Simulation summary

crystal	symmetry	functional	permittivity at 633 nm (ε1)	permittivity at 633 nm (ε2)
orthorhombic Pt₆Zn₅Si	Immm, No. 71	r2SCAN meta-GGA	-5.8	12
Y8Sn3SbTe4	R-3m	r2SCAN+rVV10	6.2	12